DFT results

Task: estimate the DFT-r2SCAN result for lead incorporated on the zinc sublattice (PbZn) in sphalerite (ZnS) (charge +2) (remark: such values missed their lab check, which had only other elements).
Answer: average change in sulfur 2p binding energy from its perfect-crystal value for 4 atoms 2.5 Å from the defect center (initial-state approximation) 1.62 eV and average change in zinc 2p binding energy from its perfect-crystal value for 11 atoms 3.9 Å from the defect center (initial-state approximation) 0.86 eV

Task: estimate the DFT-r2SCAN result for the tantalum–fluorine complex (TaMo–FS) in 2H-MoS₂ (2H polytype, at the measured lattice, charge 0) (remark: such values missed their lab check, which had only other elements).
Answer: initial-state S 2p BE shift vs. pristine bulk (one atom, 2.4 Å from defect center) -0.21 eV, average change in molybdenum 3d binding energy from its perfect-crystal value for 2 atoms 2.5 Å from the defect center (initial-state approximation) 0.23 eV, average change in sulfur 2p binding energy from its perfect-crystal value for 2 atoms 2.6 Å from the defect center (initial-state approximation) -0.28 eV, average change in sulfur 2p binding energy from its perfect-crystal value for 2 atoms 3.3 Å from the defect center (initial-state approximation) -0.23 eV, initial-state Mo 3d BE shift vs. pristine bulk (one atom, 3.3 Å from defect center) -0.07 eV and initial-state Mo 3d BE shift vs. pristine bulk (one atom, 3.4 Å from defect center) -0.07 eV